Calculated properties

Formula & Symmetry & Case & Theory & Result \\
\hline
CdAlGeAs3 & P21 & - & r²SCAN+rVV10 & mean atomic volume 24.1 A^3/atom \\
Rb$_{7}$Si$_{2}$O$_{10}$N & R3, no. 146 & - & HSE & calculated band-gap energy 1.58 eV \\
HfNb$_{2}$MoS$_{2}$ (hafnium niobium molybdenum sulfide) & P4mm, no. 99 & - & MS2 & crystallographic density D$_{x}$ 8.30 g/cm³; DOS at the Fermi level 0.62 per eV per atom \\
NaAu$_{3}$Al$_{4}$ intermetallic & P4/mmm, no. 123 & - & r²SCAN & calculated band-gap energy 0.00 eV \\
Lu$_{2}$WRu$_{6}$Sn$_{3}$ intermetallic & Immm, no. 71 & (100) slab & r²SCAN & surface formation energy 1.94 J/m² \\
HgBrF$_{2}$ & P$\bar{3}$m1, no. 164 & - & r²SCAN & crystallographic density D$_{x}$ 6.58 g/cm³; cohesive energy 2.03 eV/atom; DOS at the Fermi level 0.23 per eV per atom \\
AgMoPO$_{4}$F$_{2}$ & P2$_{1}$2$_{1}$2$_{1}$, no. 19 & - & r²SCAN+U & largest site-resolved magnetic moment 1.08 μB; net magnetization 0.19 T; energy of the lowest non-ferromagnetic order relative to the ferromagnetic state 2 meV per magnetic atom \\
tetragonal arsenic(V) oxide & - & start: HSE06 & derived from G0W0@HSE06 & ΔE$_{g}$ (G₀W₀ − HSE06) 1.48 eV \\